First-principles data

Cd2As2O7 [P-1], cell parameters taken from Mg2As2O7 / PBE0-1/3 / theoretical Eg: 5.3 eV
C18H14N2S4 [P21/c], +1% biaxial (100) strain at constant perpendicular cell length / r2SCAN+D3(BJ) / ⟨dNN⟩: 1.250 angstrom / min. S–1NN distance: 1.720 angstrom / maximum distance from S to its first-shell neighbors: 1.743 angstrom
MgLaZn2In [F222], I-4m2-type ordering / DFT-PBEsol / volume: 22 Å^3/atom
CsRbOsO4 [I-4] / DFT-PBEsol / Voigt–Reuss–Hill shear modulus: 3.31 GPa / E_VRH: 9.27 GPa / elastic tensor component C11: 26.59 GPa / elastic tensor component C12: 12.36 GPa / elastic tensor component C13: 11.14 GPa
Mg7MnO8 [P4/mmm], -1% uniaxial strain parallel to [110] / MACE-MPA-0+D3(BJ) (machine-learned potential) / volume: 10 Å^3/atom
Ge3SiC4 [P-6m2], -1% uniaxial strain along [11-20] / rev-vdW-DF2 / volume: 15 Å^3/atom
In5AlP3Sb3 [P3m1] / DFT (r2SCAN) / Voigt–Reuss–Hill shear modulus: 27.51 GPa / E_VRH: 70.74 GPa / elastic tensor component C11: 95.34 GPa / elastic tensor component C12: 36.91 GPa / elastic tensor component C13: 30.35 GPa / elastic tensor component C33: 109.7 GPa
Fe4P5O13 [P-1] / DFT-PBEsol (remark: not the ground state) / lowest Γ-point phonon frequency excluding acoustic modes (imaginary reported as negative): 64.04 cm^-1
BaLaCuS2Se [Cmcm] / DFT (r2SCAN) / lattice constant a: 4.188 angstrom / unit-cell parameter b: 13.78 angstrom / lattice parameter c: 11.12 angstrom / crystal density: 5.002 g cm⁻³ / ⟨dNN⟩: 2.608 angstrom / min. La–1NN distance: 2.893 angstrom
Ga2Au2Sn [P3m1] / DFT-PBEsol / heat of formation: -0.1 eV/atom
Ca3P2O8 [Cmce] / CAM-B3LYP / theoretical Eg: 8.9 eV
C7H8N4Te [P21], -3% biaxial strain in the (010) plane / HSE06+D3 / theoretical Eg: 2.4 eV
Mn3CoIn4 [P4/mmm], cell parameters taken from Mn3CoSn4 / rSCAN / DOS within ~0.2 eV of EF: 0.609 states/eV per atom / DOS spin polarization near EF: -49.59 % / largest local spin magnetic moment μ_spin: 3.580 Bohr magnetons
CaV2O6 [C2/m], (001)-plane biaxial strain: -1.2% / hybrid DFT (HSE06) / volume: 15 Å^3/atom
Nb3W6Ta2Mo [Immm], P = 1.5 GPa / hybrid DFT (HSE06) / theoretical Eg: 0.0 eV
Li3ClI2 [Imm2] / MACE-MPA-0 (machine-learned potential) (remark: without LO-TO splitting) / highest optical phonon frequency at Γ: 323 cm^-1